Calculated properties

Within DFT (LDA), a P dopant on a S site (next to 3 Mo) in MoS4Ti in P-6m2, hexagonal (1 in 16) (remark: doubtful: it includes the strain energy of another functional's geometry) is found to have a substitutional energy of 1.8 eV.

A S dopant on a Cl site in CdI2-type magnesium dichloride (under +1% of biaxial strain in the (0001) plane, 1 in 36) was studied in PBEsol+D3(BJ) (remark: doubtful: it includes the strain energy of another functional's geometry), where its substitutional energy equals 3.1 eV.

A Nb dopant on a Mo site in ordered W0.5Mo0.5Se2 in P-6m2, hexagonal (under -1.2% of biaxial strain in the (0001) plane, 1 in 4) was studied in r²SCAN+rVV10 (remark: doubtful: it includes the strain energy of another functional's geometry), where its substitutional energy equals -0.2 eV.

Ti substituting for Hf in HfPtSe3Te in P3m1 (1 in 4) was studied in PET-OMat-S (machine-learned potential) (remark: doubtful: it includes the strain energy of another functional's geometry), where its substitutional energy equals 0.9 eV.

An Y dopant on a Zr site in tetragonal zirconium oxide (1 in 8) was studied in DFT-PBEsol, where its substitutional energy equals 2.2 eV.

A C dopant on a N site (next to 1 Ga and 3 In) in ordered In0.5Ga0.5N in P3m1, trigonal (under +0.75% of biaxial strain in the (0001) plane (on the ordered crystal's own axes), 1 in 18) was studied in LAK (remark: doubtful: it includes the strain energy of another functional's geometry), where its substitutional energy equals 3.6 eV.

Within DFT-PBE, a Sn dopant on an In site in zinc blende indium(III) nitride (1 in 16) is found to have a substitutional energy of 0.0 eV.

Ca substituting for K (next to 6 Cl) in K4Cl3Br in R-3m (under +1% of biaxial strain in the (0001) plane ({111} on the underlying cubic axes), 1 in 16) was studied in DFT-PBEsol (remark: doubtful), where its substitutional energy equals 1.1 eV.